Experimentally, Ag2SO4 (Fddd) has a density of 5450 kg/m³ (302 K).
Q: What does r2SCAN+rVV10 give for orthorhombic Ag2SO4?
A: The crystallographic density Dx is 5.53 g cm⁻³, the decomposition energy (negative if stable) is -33 meV per atom and the cohesive energy per atom is 3.99 eV atom⁻¹.